DFT results

## tetragonal TiFeGa (I4mm)
rSCAN results
remark: doubtful: it includes the strain energy of another functional's geometry
E_f: -0.3 eV/atom

## Sc2Pt6B (Fm-3m)
DFT (LDA) results
remark: doubtful: it includes the strain energy of another functional's geometry
E_f: -1.0 eV/atom

## tetragonal La12Zn3Al (P4/mmm)
PET-MAD-S 1.6 (machine-learned potential) results
E_f: -0.1 eV/atom

## ZnGeH6 (R-3)
DFT-HSE06 results
remark: doubtful: it includes the strain energy of another functional's geometry
E_f: 0.4 eV/atom

## monoclinic MgHg2Se3 (Cc)
DFT-PBEsol results
E_f: -0.5 eV/atom

## Mg2Zn2S3Se (Cmm2)
DFT-HSE06 results
E_f: -1.2 eV/atom

## CaLaMg (I4mm)
SevenNet-l3i5 (machine-learned potential) results
E_f: -0.1 eV/atom

## trigonal Sn4SSe6Te (P3m1)
rVV10 results
E_f: -0.3 eV/atom

## monoclinic Co2Pt5Ni5 (C2/m)
r2SCAN+rVV10 results
remark: doubtful: it includes the strain energy of another functional's geometry
E_f: -0.1 eV/atom

## hexagonal TiCoGe (P63/mmc)
DFT (LDA) results
E_f: -0.7 eV/atom

## orthorhombic W3MoN4 (Fmm2)
SevenNet-l3i5 (machine-learned potential) results
E_f: -0.2 eV/atom

## monoclinic Bi2Sb2STe5 (P2/m)
DFT-r2SCAN results
remark: doubtful: it includes the strain energy of another functional's geometry
E_f: -0.2 eV/atom

## trigonal NaHf2N3 (P-3m1)
PET-OMAD-S+D3(BJ) (machine-learned potential) results
E_f: -1.7 eV/atom

## tetragonal BeAu2GeO4 (I-4)
DFT-HSE06 results
E_f: -1.0 eV/atom

## EuPd2Si2 (P4/nmm)
DFT-r2SCAN results
E_f: -0.8 eV/atom

## orthorhombic PdNiCuSb (Pmmm)
DFT (LDA) results
E_f: -0.1 eV/atom

## trigonal GaAl2B5N8 (P3m1)
HSE06+D3(BJ) results
E_f: -0.4 eV/atom

## trigonal TiMo3S2Te6 (P3m1)
SevenNet-l3i5 (machine-learned potential) results
remark: doubtful: it includes the strain energy of another functional's geometry
E_f: -0.4 eV/atom

## tetragonal Nb2Al (I4/mmm)
PET-OMAD-S (machine-learned potential) results
E_f: -0.1 eV/atom

## monoclinic AgPd7Al8 (Cm)
AM05 results
remark: doubtful: it includes the strain energy of another functional's geometry
E_f: -0.6 eV/atom

## monoclinic WPO5 (C2/c)
DFT-PBEsol results
E_f: -2.2 eV/atom

## tetragonal Pt5Ag (P4/mmm)
r2SCAN+rVV10 results
remark: doubtful: it includes the strain energy of another functional's geometry
E_f: 0.0 eV/atom

## orthorhombic BaTi4O9 (Pmmn)
DFT-r2SCAN results
E_f: -3.4 eV/atom

## monoclinic Ca3Mg2Ge4 (C2/m)
DFT-r2SCAN results
E_f: -0.6 eV/atom